Crystal; Case; Theory; ε_HOMO relative to E_vac on the atom's side [eV]; Lowest unoccupied level relative to vacuum on the atom side [eV]
Re adatom on free-standing 1L 1H-MoSe₂ with one top-face Se atom exchanged for O; where it lands from above, in a periodic sheet of 81 atoms; HSE06+rVV10 on r2SCAN+rVV10 geometries; -5.24; -4.14
Sc adatom on free-standing 1H-MoSe₂ monolayer with a MoSe_3 vacancy cut from the upper face, one Mo removed with three of its Se neighbours; where it lands from above, in a periodic sheet of 77 atoms; r2SCAN+rVV10; -5.30; -4.91
one Cr atom on free-standing pristine monolayer h-BN, at 2% biaxial tension; where it lands, in a periodic sheet of 72 atoms; r2SCAN+rVV10; -3.71; -1.52